At the DFT-HSE06 level, C6 F8 N3 S2 in P-1 shows a calculated band gap E<sub>g</sub> of 1.31 eV.